First-principles data

| Compound | Space group | Case | Functional | Result |
|---|---|---|---|---|
| Ti<sub>2</sub>Fe<sub>3</sub>Si | P-3m1, trigonal | - | DFT-HSE06 | computed bandgap energy 1.56 eV |
| HgCdS<sub>2</sub> | P3m1, trigonal | (0001) in-plane biaxial strain of +1.2% | DFT (LDA) | volume per atom 24.5 Å^3/atom |